{"compound": "triclinic Bi₄O₇ (101)", "space_group": "P1̄, triclinic", "method": "r²SCAN", "remark": "may be polar", "surface energy σ [J/m^2]": 0.6}
{"compound": "monoclinic Ca₇TaSi₄O₁₇F", "space_group": "Pc, monoclinic", "method": "r2SCAN+U ΔSCF, scaled to measurement", "estimated position of the lowest-energy 4f–5d absorption of trivalent cerium [eV]": 3.36}
{"compound": "orthorhombic Ac₃Mg₂Au₃In (001)", "space_group": "Amm2, orthorhombic", "method": "RPBE", "H adsorption energy (RPBE) [eV]": -0.19, "CO adsorption energy (RPBE) [eV]": -0.97, "H adsorption energy minus CO adsorption energy (RPBE) [eV]": 0.78}
{"compound": "TbNi4B", "space_group": "P6/mmm", "method": "r²SCAN", "B0 [GPa]": 175}